wurtzite GaN, Zn–Mn complex (Zn_{Ga}–Mn_{Ga}), charge 0, spin 3/2, about Cs symmetry, nucleus: Ga with 4 N at 1.93 to 2.00 Å, 3.18 Å from the atom with the most spin; PBEsol on HSE06 geometries (remark: the isotropic part lacks core polarization); isotropic ⁶⁹Ga hyperfine coupling a 18.6 MHz; axial ⁶⁹Ga hyperfine coupling b (A∥ = a + 2b) 1.00 MHz
α-cristobalite SiO₂(101) with an F coverage of 4.9 nm⁻², ligand transfer F* + CH3OH → OCH3* + HF, which hands OCH3 to a top Si atom (originally bonded to 3 O and 1 F), 1.63 nm² surface cell; RPBE//r2SCAN+rVV10 (remark: not checked against measurements); adsorption energy before reaction (negative if bound) 0.11 eV; reaction energy (from the separated reactants to the separated products) 0.43 eV; reaction energy (from the separated reactants to the adsorbed products, before desorption) 0.40 eV; desorption energy of the gaseous product 0.02 eV
Si DB (back bonds: 2 Si, 1 O) + F near the HfSiO₄/Si(001) interface, 0.7 Å deep in Si, interface 1, top HfSiO₄/Si(001) interface; r2SCAN (remark: one site in one model; shallow levels aren't counted; a lower structure may be missing); stable charge across the gap of Si 0.00 e
HfC (space group #225), vacancy-mediated Ni diffusion, on the C sublattice, in a pair with one C vacancy; HSE06 on r2SCAN geometries (remark: not checked against measurements; a hybrid on so coarse a k-mesh is unreliable in a metal; activation energies built on it missed their lab check); migration barrier (in all three dimensions) 3.14 eV
a-In–Ga–Zn–O with cation ratio In:Ga:Zn = 3:2:1, In atom (with a share of the trapped electrons; neighbours O at 2.15, 2.25, 2.37 and 2.55 Å; nearest metal In at 3.16 Å; 2.63 Å from the defect) at interstitial H (charge -1; as a hydroxyl; nearest metals In at 2.6 Å, Ga at 2.6 Å, In at 2.6 Å, In at 2.6 Å and Ga at 2.9 Å); HSE06 on r2SCAN geometries (remark: such values missed their lab check, which had only other elements; a learned potential made the glass; it may ionize in a larger cell; metals trap two of the electrons, and in HSE06 such forms are almost never as stable as charge +1); quadrupole coupling C_Q of ¹¹⁵In 342 MHz; field-gradient asymmetry η 0.26
C dangling bond (backed by three Si, a C adatom over a second-layer C) with added H near the interface of nitrided SiO2 on the polar faces of 4H-SiC, 0.4 Å deep in nitrided amorphous SiO₂, counted from interface 1 (Si face (0001) of 4H-SiC); HSE06 (remark: one site in one model; the defect moves or rebonds away from this site); net spin moment (charge state +1) 1 μB; largest Hirshfeld spin of one atom, on C (charge state +1) 0.65 μB
the aqueous oxidation of the Si-Si bond of SiF-Si at a corner of a ten-atom cage cut from silicon and capped with H, as on a (111) face (a cluster model of silicon) by H2O2 with NH3, 3 further explicit waters, etchant at 1 mol/L, its parts already together, multistep oxidation; ωB97M-V/C-PCM//B3LYP-D4 (remark: this method missed its lab check); Gibbs energy barrier at 25 °C (largest rise from the reactants or any minimum reached first) 49.7 kJ/mol; log10 of the Eyring rate per bond in s⁻¹ (25 °C, 1 mol/L of preassociated etchant) 4.1
4H-SiC, Sc–Mg complex (Sc_{Si}–Mg_{Si}), 4H polytype, charge +1, spin 2, on the hexagonal site of Si and the quasi-cubic site of Si, about Cs symmetry, nucleus: Sc with 5 C at 2.09 to 2.87 Å, part of the defect, 2.16 Å from the atom with the most spin; HSE06 (remark: transition-metal guests' couplings missed their lab check; the ground state is unsure); principal ⁴⁵Sc hyperfine value (smallest in size) 15.2 MHz; principal ⁴⁵Sc hyperfine value (middle in size) 19.2 MHz; principal ⁴⁵Sc hyperfine value (largest in size) 40.5 MHz; core-polarization part of the isotropic ⁴⁵Sc hyperfine coupling -4.51 MHz